When cubic CsHgCl3 (r2SCAN-optimized geometry) is calculated with r²SCAN with spin–orbit coupling + Boltzmann transport with a constant relaxation time (remark: the same calculation in r2SCAN missed its lab check on Hall coefficients for a constant mean free path; without dispersion, so weakly bound layers or chains may lie too far apart; its Fermi surface is small, so slight doping could change this greatly; it has a gap, or nearly one, in some functional, so may be no metal; may not be converged), the ordinary RH (295 K, B → 0) is -954 ×10⁻¹⁰ m³/C.